{"formula": "triclinic Ag17Cu3", "sg": "P1", "case": "cadmium-on-silver substitution (site 13 of 17), 1 out of 34", "xc": "r²SCAN", "substitutional energy [eV]": -0.17}
{"formula": "triclinic TaMo3", "sg": "P-1", "case": "tungsten-on-molybdenum substitution (site 3 of 4), 1 out of 24", "xc": "r²SCAN", "substitutional energy [eV]": 0.11}
{"formula": "stannite-type copper cobalt tin selenide", "case": "germanium-on-tin substitution, 1 out of 4", "xc": "r²SCAN", "substitutional energy [eV]": 0.36}
{"formula": "trigonal In5AlSb6", "sg": "P3m1", "case": "sulfur-on-antimony substitution (site 4 of 6), 1 out of 18", "xc": "HSE", "remark": "doubtful: it includes the strain energy of another functional's geometry", "substitutional energy [eV]": 0.59}